{"formula": "LiBeP", "sg": "P4/nmm", "xc": "r2SCAN meta-GGA", "electronic contribution to the dielectric constant": 7.49, "lowest zone-center optical phonon frequency [1/cm]": 206, "highest zone-centre phonon wavenumber with the longitudinal-optical (LO) correction [1/cm]": 638, "Pekar factor 1/ε_∞ − 1/ε_0": 0.0648}
{"formula": "SnTa2O6", "sg": "P-31m", "xc": "HSE06 hybrid DFT", "formation enthalpy [eV per atom]": -2.51}